Simulation summary

CaGe$_{2}$Ni$_{2}$Y(0001) in P$\bar{3}$m1 was studied in PET-MAD, on structures that it relaxed and DFT didn't (remark: on the Ca side of (0001), nearest to Ca and Ni), where its barrier to splitting adsorbed NH3 by a learned potential, which relaxed the structures equals 0.60 eV, its transition-state energy for splitting NH3 by a learned potential, which relaxed the structures equals -0.05 eV and its energy of NH3's fragments side by side by a learned potential, which relaxed the structures equals -1.65 eV.